DFT results

* CoNi₂Sn₆ (P3̄m1): WC calculated VBM–CBM gap 0.00 eV
* InGa₂AlP₄ (Cm): PBE calculated VBM–CBM gap 1.21 eV